| crystal | symmetry | case | functional | calculated widest gap near the Fermi level [eV] | calculated gap between filled and empty levels [eV] |
|---|---|---|---|---|---|
| Cd4SSe2Te | Pm, monoclinic | phosphorus incorporated on the tellurium sublattice, 1 in 4 | r2SCAN meta-GGA | 0.895 | 0.000 |